We ran HSE06 on Hf on Al's site next to Mg on Al's site in α-Al2O3 (R-3c) (charge +1, spin 1/2, about C1 symmetry, nucleus: Al with 6 O at 1.81 to 2.00 Å, 1.84 Å from the atom with the most spin) (remark: the isotropic part lacks core polarization) and found that its isotropic ²⁷Al hyperfine coupling a is -28.0 MHz and its axial ²⁷Al hyperfine coupling b (A∥ = a + 2b) is 0.90 MHz.

When Li_Al–S_N in aluminum nitride (AlN) (charge +2, spin 3/2, about C3v symmetry, nucleus: Al with 3 N at 1.85 to 1.86 Å and 1 S at 2.27 Å, 3.21 Å from the atom with the most spin, mean of 3 alike) is calculated with HSE06 (remark: the ground state is unsure; the isotropic part lacks core polarization), the isotropic ²⁷Al hyperfine coupling a is 0.69 MHz and the axial ²⁷Al hyperfine coupling b (A∥ = a + 2b) is 0.56 MHz.